Calculated properties

Formula  Space group  Method  Remark  Mixing enthalpy with respect to C2 Zn$_5$S$_3$Te$_2$ and C2 Cd$_5$S$_3$Te$_2$ [meV per atom]
ZnCd4S3Te2  P1  HSE  doubtful: it includes the strain energy of another functional's geometry  4.745